With r²SCAN, we obtain for tetragonal NiPt3 (102) [P4/mmm] (Pt-terminated, with NiPt beneath) a surface relaxation Δz of the outer Pt atoms (relative to the slab center, outward positive) of -0.06 angstrom.

Calculations on anatase O2Ti (100) [I41/amd] (O2Ti-terminated, with O2Ti beneath) with r²SCAN yield a surface relaxation Δz of the outer Ti atoms (relative to the slab center, outward positive) of -0.12 angstrom.